First-principles data

compound & symmetry & system & method & remark & result \\
\hline
GdCo$_3$Ga$_2$ & P6/mmm, No. 191 & - & r2SCAN+DMFT at 600 K with a fixed double counting, paramagnetic, with an assumed rate for phonons & with mostly assumed scattering & DMFT resistivity at 600 K 65.1 micro-ohm cm \\
SmCoGe & Pnma, No. 62 & - & r2SCAN+DMFT at 600 K with a fixed double counting, paramagnetic, with an assumed rate for phonons & with mostly assumed scattering & DMFT resistivity at 600 K 135 micro-ohm cm; thermoelectric power calculated within DMFT at 600 K -9.1 μV K⁻¹ \\
Fe$_5$Co$_4$Ge & R-3m, No. 166 & double counting: fixed, bands: r2scan, kelvin: 600 & r2SCAN+DMFT at 600 K with a fixed double counting, paramagnetic, with an assumed rate for phonons & - & DMFT resistivity at 600 K 127.2 micro-ohm cm; S(600 K) from paramagnetic DMFT -13 μV K⁻¹ \\
Mn$_3$Pt & P6$_3$/mmc, No. 194 & - & r2SCAN+DMFT at 600 K with a fixed double counting, paramagnetic, with an assumed rate for phonons & - & DMFT resistivity at 600 K 137 micro-ohm cm; thermoelectric power calculated within DMFT at 600 K -3.6 μV K⁻¹ \\
Fe$_2$MnGa & P4/mmm, No. 123 & - & r2SCAN+DMFT at 600 K with a fixed double counting, paramagnetic, with an assumed rate for phonons & - & DMFT resistivity at 600 K 127 micro-ohm cm; thermoelectric power calculated within DMFT at 600 K -2.4 μV K⁻¹ \\
Hf$_2$ZrCo$_9$ & R-3m, No. 166 & - & r2SCAN+DMFT at 600 K with a fixed double counting, paramagnetic, with an assumed rate for phonons & with mostly assumed scattering & DMFT resistivity at 600 K 77 micro-ohm cm \\
CrWO4 & Cmmm & - & r2SCAN+DMFT at 600 K, paramagnetic, with an assumed rate for phonons & with mostly assumed scattering & DMFT resistivity at 600 K 88 micro-ohm cm; thermoelectric power calculated within DMFT at 600 K 40 μV K⁻¹ \\
Fe3CoB4 & Pm & - & r2SCAN+DMFT at 600 K with a fixed double counting, paramagnetic, with an assumed rate for phonons & - & DMFT resistivity at 600 K 134 micro-ohm cm \\
Fe7Ir & Im-3m & - & r2SCAN+DMFT at 600 K with a fixed double counting, paramagnetic, with an assumed rate for phonons & - & DMFT resistivity at 600 K 69 micro-ohm cm; thermoelectric power calculated within DMFT at 600 K 3.3 μV K⁻¹ \\
MnCuGa & P6$_3$/mmc, No. 194 & - & r2SCAN+DMFT at 600 K with a fixed double counting, paramagnetic, with an assumed rate for phonons & - & DMFT resistivity at 600 K 190 micro-ohm cm; S(600 K) from paramagnetic DMFT 9 μV K⁻¹ \\
VFe$_3$Si$_2$ & P-3m1, No. 164 & - & r2SCAN+DMFT at 600 K with a fixed double counting, paramagnetic, with an assumed rate for phonons & with mostly assumed scattering & DMFT resistivity at 600 K 197 micro-ohm cm \\
Sr$_2$LaFe$_2$O$_7$ & Cmme, No. 67 & - & PBEsol+DMFT at 600 K, paramagnetic, with an assumed rate for phonons & - & DMFT resistivity at 600 K 1028 micro-ohm cm; thermoelectric power calculated within DMFT at 600 K 5.5 μV K⁻¹ \\
ZrFeCo & Imma & - & r2SCAN+DMFT at 600 K with a fixed double counting, paramagnetic, with an assumed rate for phonons & - & DMFT resistivity at 600 K 98 micro-ohm cm \\
Fe$_3$GaAl & R-3m, No. 166 & - & r2SCAN+DMFT at 600 K with a fixed double counting, paramagnetic, with an assumed rate for phonons & - & DMFT resistivity at 600 K 140 micro-ohm cm \\
Mn3Ru13 & Amm2 & - & r2SCAN+DMFT at 600 K with a fixed double counting, paramagnetic, with an assumed rate for phonons & - & DMFT resistivity at 600 K 20 micro-ohm cm; thermoelectric power calculated within DMFT at 600 K -5.2 μV K⁻¹ \\
Fe$_5$B$_3$ & I4/mcm, No. 140 & - & r2SCAN+DMFT at 600 K with a fixed double counting, paramagnetic, with an assumed rate for phonons & - & DMFT resistivity at 600 K 86 micro-ohm cm \\
BiIrO$_4$ & P2$_1$/c, No. 14 & - & r2SCAN+DMFT at 600 K, paramagnetic, with an assumed rate for phonons & with mostly assumed scattering & DMFT resistivity at 600 K 166 micro-ohm cm; thermoelectric power calculated within DMFT at 600 K 9.5 μV K⁻¹ \\
Mn$_5$Ga & Cmmm, No. 65 & - & r2SCAN+DMFT at 600 K with a fixed double counting, paramagnetic, with an assumed rate for phonons & - & DMFT resistivity at 600 K 164 micro-ohm cm; thermoelectric power calculated within DMFT at 600 K 1.5 μV K⁻¹ \\
Mn6Co5Ge & Pmmm & double counting: fixed, bands: r2scan, kelvin: 600 & r2SCAN+DMFT at 600 K with a fixed double counting, paramagnetic, with an assumed rate for phonons & - & DMFT resistivity at 600 K 144 micro-ohm cm; S(600 K) from paramagnetic DMFT 6 μV K⁻¹ \\
full-Heusler Co$_2$FeAl & - & double counting: fixed, bands: r2scan, kelvin: 600 & r2SCAN+DMFT at 600 K with a fixed double counting, paramagnetic, with an assumed rate for phonons & - & DMFT resistivity at 600 K 209 micro-ohm cm \\
Heusler Ni$_2$MnGe & - & - & r2SCAN+DMFT at 600 K with a fixed double counting, paramagnetic, with an assumed rate for phonons & - & DMFT resistivity at 600 K 89 micro-ohm cm; thermoelectric power calculated within DMFT at 600 K 15.7 μV K⁻¹ \\
Fe$_3$B$_2$ & P4/mbm, No. 127 & - & r2SCAN+DMFT at 600 K with a fixed double counting, paramagnetic, with an assumed rate for phonons & - & DMFT resistivity at 600 K 98 micro-ohm cm; thermoelectric power calculated within DMFT at 600 K -0.8 μV K⁻¹ \\
Al$_6$Fe$_6$Tb & Immm & - & r2SCAN+DMFT at 600 K with a fixed double counting, paramagnetic, with an assumed rate for phonons & - & DMFT resistivity at 600 K 138 micro-ohm cm; S(600 K) from paramagnetic DMFT 1 μV K⁻¹ \\
Co$_9$Si$_4$B$_2$ & I-42m, No. 121 & - & r2SCAN+DMFT at 600 K with a fixed double counting, paramagnetic, with an assumed rate for phonons & with mostly assumed scattering & DMFT resistivity at 600 K 102 micro-ohm cm; thermoelectric power calculated within DMFT at 600 K -13.2 μV K⁻¹ \\
Co$_3$Ge$_2$ & Pmma, No. 51 & - & r2SCAN+DMFT at 600 K with a fixed double counting, paramagnetic, with an assumed rate for phonons & with mostly assumed scattering & DMFT resistivity at 600 K 75 micro-ohm cm \\
Mn3Fe4 & I4/mmm & - & r2SCAN+DMFT at 600 K with a fixed double counting, paramagnetic, with an assumed rate for phonons & - & DMFT resistivity at 600 K 92 micro-ohm cm; S(600 K) from paramagnetic DMFT -2 μV K⁻¹ \\
FeCo$_3$Ge & Cmcm, No. 63 & - & r2SCAN+DMFT at 600 K with a fixed double counting, paramagnetic, with an assumed rate for phonons & - & DMFT resistivity at 600 K 142 micro-ohm cm; thermoelectric power calculated within DMFT at 600 K -8.3 μV K⁻¹ \\
GdMn6Ge6 & P6/mmm & - & r2SCAN+DMFT at 600 K with a fixed double counting, paramagnetic, with an assumed rate for phonons & - & DMFT resistivity at 600 K 174 micro-ohm cm; thermoelectric power calculated within DMFT at 600 K -3.3 μV K⁻¹ \\
HfMn$_3$ & I4mm, No. 107 & double counting: fixed, bands: r2scan, kelvin: 600 & r2SCAN+DMFT at 600 K with a fixed double counting, paramagnetic, with an assumed rate for phonons & - & DMFT resistivity at 600 K 105 micro-ohm cm; thermoelectric power calculated within DMFT at 600 K 8 μV K⁻¹ \\
FeZn2 & I4/mmm & double counting: fixed, bands: r2scan, kelvin: 600 & r2SCAN+DMFT at 600 K with a fixed double counting, paramagnetic, with an assumed rate for phonons & - & DMFT resistivity at 600 K 121 micro-ohm cm \\
MnRu3 & P63/mmc & - & r2SCAN+DMFT at 600 K with a fixed double counting, paramagnetic, with an assumed rate for phonons & with mostly assumed scattering & DMFT resistivity at 600 K 16 micro-ohm cm; thermoelectric power calculated within DMFT at 600 K -12 μV K⁻¹ \\
LuMn$_6$AlGe$_5$ & P6mm, No. 183 & - & r2SCAN+DMFT at 600 K with a fixed double counting, paramagnetic, with an assumed rate for phonons & - & DMFT resistivity at 600 K 166 micro-ohm cm; S(600 K) from paramagnetic DMFT -3 μV K⁻¹ \\